First-principles data

In$_{3}$GaPSb$_{3}$(010) surface [Cm], 11.1 Å film / GAM (remark: doubtful: it includes the strain energy of another functional's geometry) / specific surface energy 0.33 J/m2
Mg$_{4}$Pd$_{3}$Au(11$\bar{2}$0) surface [R$\bar{3}$m], 9.0 Å film / DFT (PBEsol) / specific surface energy 1.16 J/m2
Ti$_{2}$Cu$_{3}$Al(10$\bar{1}$0) surface [P6$_{3}$/mmc], 12.8 Å film / DFT (PBEsol) / specific surface energy 2.02 J/m2
KBiSSe [R3m], (11-20) surface, 6.2 Å film / DFT (PBEsol) / specific surface energy 0.53 J/m2
FeCo$_{3}$Pd$_{3}$(010) surface [Imm2], 3.5 Å film / PET-OMat-S (machine-learned potential) / specific surface energy 1.91 J/m2
orthorhombic ZnSnN$_{2}$(100) surface [Pna2$_{1}$], 8.8 Å film / LAK (remark: doubtful: it includes the strain energy of another functional's geometry) / specific surface energy 1.62 J/m2
MgNi$_{2}$Al(110) surface [Fm$\bar{3}$m], 4.1 Å film / r2SCAN meta-GGA / specific surface energy 1.39 J/m2
Cs$_{3}$BAs$_{2}$(110) surface [C2/c], 6.7 Å film / DFT (PBEsol) / specific surface energy 0.18 J/m2